When Bi substituting for Pb (BiPb) (site 1 of 4) in Pb₇Se₅Te₂ (space group C2/m, #12) (sublattice concentration 1/21) is calculated with BEEF-vdW (remark: doubtful: it includes the strain energy of another functional's geometry), the ΔE_sub is 1.07 eV.

We ran SevenNet-l3i5 (machine-learned potential) on Zn₂Ag₃CuSi₂Te₈ (space group C2, #5) and found that its bulk modulus K is 39 GPa.

When PbCdNa₂O₄ (space group P2/m, #10) is calculated with HISS, the calculated largest spacing between adjacent energy levels near the Fermi level is 2.999 eV and the calculated occupied-unoccupied gap is 2.999 eV.

We ran DFT-r2SCAN on Sb substituting for Ge in Fe2AlGe (space group Fm-3m) (1 in 8) (remark: doubtful) and found that its M_tot per cell is 0.935 μB.

We ran DFT-PBEsol on a neutral O vacancy (VO) (next to 2 Bi and 2 Cu) in Bi₅Cu₂O₁₂ (space group C2/m, #12) (38-atom host supercell, chemical potentials taken from the elemental phases) and found that its energy of formation is 0.20 eV.

When the (110) surface of Sc3RhGa2 (space group P4/mmm) (4.6 Å film) is calculated with DFT-PBEsol, the average DOS within approximately ±0.2 eV of the Fermi level is 1.061 states/eV per atom.

When Rb substituting for Cs (RbCs) in ThCs₂Cl₆ (space group Fm3̄m, #225) (sublattice concentration 1/8) is calculated with SevenNet-l3i5+D3(BJ) (machine-learned potential), the ΔE_sub is 0.24 eV.

When a (112̄0)-oriented PbMgSe₂ surface (space group R3m, #160) (12.0 Å thick film) is calculated with DFT-HSE06, the γ_surf is 0.29 J/m^2.

We ran DFT-HSE06 on Si substituting for Sn in BeAg2SnS4 (space group I-42m) (1 in 4) and found that its calculated largest spacing between adjacent energy levels near the Fermi level is 1.734 eV and its calculated occupied-unoccupied gap is 1.734 eV.

We ran HISS on the (001) surface of Ru4Ni (space group Immm) (6.5 Å film) and found that its work function is 4.24 eV.

We ran DFT (LDA) on AlRuVTa (space group F4̄3m, #216) and found that its average DOS within approximately ±0.2 eV of the Fermi level is 0.643 states/eV per atom, its avg. Fermi velocity v_F is 2.302 10⁵ m/s, its spin polarisation near the Fermi level is -2.90 % and its maximum atom-resolved spin moment is 1.748 μB.

When Ca2Pt4Ga3Al (space group P-4m2) is calculated with rev-vdW-DF2, the average DOS within approximately ±0.4 eV of the Fermi level is 0.414 states/eV per atom.

We ran DFT-r2SCAN on As substituting for Bi (AsBi) in Bi₂La₇SbN₂ (space group I4/mmm, #139) (sublattice concentration 1/4) and found that its ΔE_sub is -0.25 eV.

When Si substituting for As (SiAs) in ZnCa₂NAs (space group P4/mmm, #123) (sublattice concentration 1/6) is calculated with WC, the average DOS within approximately ±0.4 eV of the Fermi level is 0.125 states/eV per atom.

We ran DFT (LDA) on ZrScAl6 (space group Fm-3m) (remark: doubtful: it includes the strain energy of another functional's geometry) and found that its E_mix (ref. ScAl₃ and ZrAl₃, both Pm3̄m) is -8.93 meV/atom.

We ran PBEsol+D3(BJ) on a (112̄0)-oriented ordered Cs₀.₅K₀.₅CdP surface (space group P3̄m1, #164) (6.6 Å thick film) (remark: doubtful: it includes the strain energy of another functional's geometry) and found that its γ_surf is 0.69 J/m^2.

We ran DFT-PBEsol on Rh₃La₂Ge (space group P6₃/mmc, #194) and found that its average DOS within approximately ±0.4 eV of the Fermi level is 0.669 states/eV per atom.

When a two-dimensional (2D) nanosheet of ordered W₀.₅Mo₀.₅S₀.₅Se₁.₅ is calculated with DFT (LDA) (remark: doubtful), the EA is 4.16 eV.

We ran DFT-HSE06 on a (010)-oriented PtLi₂O₃ surface (space group C2/m, #12) (13.5 Å thick film) (remark: doubtful: it includes the strain energy of another functional's geometry) and found that its γ_surf is 3.54 J/m^2.

We ran DFT-r2SCAN on a (001)-oriented Ni₂SeTe₂ surface (space group P1̄, #2) (19.9 Å thick film) and found that its γ_surf is 0.21 J/m^2.

We ran DFT-HSE06 on As substituting for P (AsP) in ordered Mg₀.₅Hg₀.₅SnP₂ (space group I4̄, #82) (sublattice concentration 1/16) and found that its ΔE_sub is -0.02 eV.

We ran r²SCAN+D3(BJ) on Se substituting for S (Se_S) (site 2 of 8) in VMo₂TiS₈ (space group P3m1, #156) (sublattice concentration 1/24) and found that its average DOS within approximately ±0.4 eV of the Fermi level is 0.193 states/eV per atom, its spin polarisation near the Fermi level is -20.77 %, its M_tot per cell is 2.898 μB and its maximum atom-resolved spin moment is 0.988 μB.

When a neutral Au vacancy (VAu) (site 4 of 7) in CuAu₁₄Ge (space group Amm2, #38) (32-atom host supercell, chemical potentials taken from the elemental phases) is calculated with r²SCAN+D3(BJ), the energy of formation is 0.37 eV.

We ran PET-MAD-S 1.6+D3(BJ) (machine-learned potential) on K2GeI4 (space group Fmmm) and found that its mean atomic volume is 42.1 Å³ per atom.